First-principles data

When the $\mathrm{Ti_{Si}}$–$\mathrm{O_{i}}$ pair in 4H-SiC (most stable configuration of each charge state) is calculated with DD-r²SCAN (remark: not checked against measurements), the lowest eigenvalue of the elastic dipole tensor in charge state 0 (positive for lattice expansion) is 12.6 eV, the second-largest principal component of the elastic dipole tensor for charge state 0 (positive if the defect expands the lattice) is 16.6 eV and the maximum eigenvalue of the elastic dipole tensor P$_{ij}$ for q = 0 (positive = expansive) is 36.4 eV.
When the $\mathrm{Ca_{Zr}}$–$\mathrm{N_{O}}$ pair in baddeleyite (ZrO$_{2}$) (most stable configuration of each charge state) is calculated with DFT-HSE06 (remark: not checked against measurements), the lowest of the three principal elastic dipole components, charge +3, Fermi level pinned to the VBM (positive = lattice dilation) is 11.1 eV, the P$_{2}$ (principal elastic dipole components ordered P$_{1}$ ≤ P$_{2}$ ≤ P$_{3}$, positive = expansive), q = +3, E$_{F}$ = E$_{VBM}$ is 24.7 eV and the maximum eigenvalue of the elastic dipole tensor P$_{ij}$ for q = +3 and E$_{F}$ = E$_{VBM}$ (positive = expansive) is 26.6 eV.